Simulation summary

Task: estimate the PBEsol ΔSCF on r2SCAN+rVV10 geometries result for a surface Zn atom (bonded to 3 O, and to Cl of the adsorbate; level with the adsorbate-free surface's top heavy atom) beside reacted BCl3 (split into BCl2 (on O and Zn) and Cl (on Zn)) on clean wz-ZnO(101̄0) surface (coverage 0.75 per nm²) (remark: its lab check passed, but had no case like this; its calibration, in a metal, may not carry over; other products may be lower).
Answer: binding energy Eb of the zinc 2p3/2 level with respect to the vacuum level of the surface without adsorbates (calibrated to one measured line) 1026.32 eV